First-principles data

Crystal  Space group  Theory  Result
V2AlSb3  P-4m2  DFT-r2SCAN  nearest neighbours (Al–Sb) 2.66 Å; nearest neighbours (V–Al) 2.76 Å; nearest neighbours (V–Sb) 2.76 Å
ReWScBa4O12  R3m  DFT-r2SCAN  formation energy -2.95 eV/atom
C15H14O6  P2_1  r2SCAN+rVV10 shifted to the HSE06 gap  onset of direct absorption at 1 per μm 4.87 eV; calculated onset above band gap 0.05 eV; onset of direct absorption at 10 per μm 4.91 eV; direct absorption at 589 nm 0.00 per μm; efficiency of an ideal solar cell 0.5 μm thick by direct absorption 0.0 %
W3Bi17O34  P1  r2SCAN+U  hole mass (at 11° from [1−10]) 19 m_e; hole mass (at 12° from [110]) 40 m_e
Hf4BaN6  Cmcm  DFT-r2SCAN  distance to the next valence band 0.00 eV
PbTlCsBr6  P312  r2SCAN+rVV10  electrons per atom (filled shells, Cs 5p) 6.0; band centre from the valence band top (filled shells, Cs 5p) -6.75 eV; electrons per atom (filled shells, Tl 6s) 1.1; band centre from the valence band top (filled shells, Tl 6s) -5.71 eV; electrons per atom (filled shells, Tl 6p) 1.4; electrons per atom (filled shells, Pb 6s) 2.0
CoCs3Cl5  I4/mcm  r2SCAN+U+rVV10  magnetisation 0.12 T
Ti2GeH  I4/mcm  DFT-r2SCAN  absorption of a small sphere in water (400 to 700 nm) 14 μm²/μm³; absorption of a small sphere in water (700 to 1350 nm) 5.3 μm²/μm³